DFT results

Formula & Case & Method & Remark & Bader charge of the attacked Ti [e] & Bader charge of the leaving O [e] \\
\hline
amorphous TiO2 & reaction Ti-O + HF → Ti-F + H-O of one molecule with one Ti-O bond, at one 1.88 Å bond picked for a low transition state, with the attacked Ti bonded to 6 O, and the leaving O to 3 Ti at angles of 94° and 131° to the bond, before the molecule comes & r2SCAN+rVV10 & a learned potential made the glass & 2.30 & -1.18 \\